HSE06@PBE run on NaLaSn2O6 (space group Fm-3m) finished: calculated smallest direct gap = 3.036 eV
PBE0@PBE run on BeZnO2 (space group P3m1), +0.75% biaxial strain in the (0001) plane finished: calculated smallest direct gap = 4.724 eV